compound; theory; shortest interfacial C–Ir bond, adsorbate C to surface Ir [Å]; shortest interfacial H–Ir bond, adsorbate H to surface Ir [Å]; C–H bond length in the adsorbate [Å]; d_max(C-C) within the adsorbate [Å]
cyclo[CH2CH2CH2CH2CH2CH2CHCH] adsorbed on Ir(211); rev-vdW-DF2; 2.14; 1.90; 1.18; 1.54